Computed values

r2SCAN molecular dynamics predicts that one impact of a neutral 50 eV Xe atom on pristine (-111) facet of m-HfO2 (along the normal, aimed 0.1 Å from the highest Hf atom, closest distance of the line 1.69 Å to O at the top and 0.10 Å to Hf 0.9 Å below the top, with the slab at 0 K, depths taken from the host's highest atom, positive beneath, negative above) (remark: one trajectory, not a mean) has a net potential-energy increase ΔEp after 460.1 fs of 16.65 eV.
r2SCAN molecular dynamics predicts that one impact of a neutral 50 eV Ar atom on bare (110) face of W (target at 0 K, bombarded at 55° to the normal, line of incidence 1.28 and 1.59 Å from two W atoms in the top surface plane, depth zero at the highest host atom, negative on the vacuum side) (remark: one trajectory, not a mean) has a net potential-energy increase ΔEp after 102.4 fs of 3.02 eV and a net potential-energy increase ΔEp after 144.1 fs of 3.12 eV.